MS2 predicts that Bi substituting for Ge (Bi(Ge)) (site 1 of 4) in ordered Sn0.125Si0.375Ge0.5 (P1) (1 in 16) (remark: doubtful: it includes the strain energy of another functional's geometry) has a substitution energy of 1.66 eV.

r2SCAN meta-GGA predicts that Se substituting for As (Se(As)) in Ga4P2AsSb (R3m) (1 in 4) (remark: doubtful) has a substitution energy of 0.50 eV.

SevenNet-0 (machine-learned potential) gives Ti substituting for Nb in C15 NbCo2 (Fd-3m) (1 in 8) a substitution energy of -0.49 eV.

PET-OMAD-S (machine-learned potential) predicts that I substituting for Se (site 5 of 7) in Ta2W2Se7Te (P3m1) (1 in 21) (remark: doubtful: it includes the strain energy of another functional's geometry) has a substitution energy of 1.27 eV.

PET-OMat-S+D3(BJ) (machine-learned potential) gives Ga substituting for Al (site 2 of 4) in InAl2N3 (P3m1) (1 in 12) a substitution energy of 1.76 eV.

PET-OMAD-S (machine-learned potential) gives I substituting for Se (I(Se)) (next to 3 Sn) in TaSnSe4 (P-3m1) (1 in 16) (remark: doubtful: it includes the strain energy of another functional's geometry) a substitution energy of 0.01 eV.

r2SCAN meta-GGA gives Se substituting for S (Se(S)) (next to 1 Nb and 2 W) in Nb2WMoS8 (Pmm2) (1 in 16) (remark: doubtful: it includes the strain energy of another functional's geometry) a substitution energy of 0.38 eV.

DFT (PBEsol) predicts that Re substituting for Nb (Re(Nb)) in sulvanite Cu3NbSe4 (P-43m) (1 in 4) has a substitution energy of 3.69 eV.

DFT (PBEsol) predicts that Ga substituting for Si (Ga(Si)) (site 1 of 2) in HfSiC2 (P3m1) (1 in 18) has a substitution energy of 1.83 eV.

r2SCAN meta-GGA gives S substituting for N (S(N)) (site 2 of 8) in TiGe3Si2N8 (Pm) (1 in 24) (remark: doubtful: it includes the strain energy of another functional's geometry) a substitution energy of 2.60 eV.

rev-vdW-DF2 gives Cd substituting for Al (Cd(Al)) (next to 8 Al and 4 Nb) in TiNbAl6 (P4/mmm) (1 in 24) (remark: doubtful: it includes the strain energy of another functional's geometry) a substitution energy of 1.39 eV.

vdW-DF predicts that Ga substituting for Si (Ga(Si)) in Cu2HgSiSe4 (I-4) (1 in 4) (remark: doubtful: it includes the strain energy of another functional's geometry) has a substitution energy of -0.63 eV.